Computed values

Within r2SCAN+rVV10, an F atom (bonded to C; one of 3 alike) of intact adsorbed CF4 on bare monoclinic ZrO2(-111) (coverage 0.75 per nm²) is found to have a F–C bond length of 1.31 Å and a height z (z = 0 at the top heavy atom of the adsorbate-free surface) of 3.3 Å.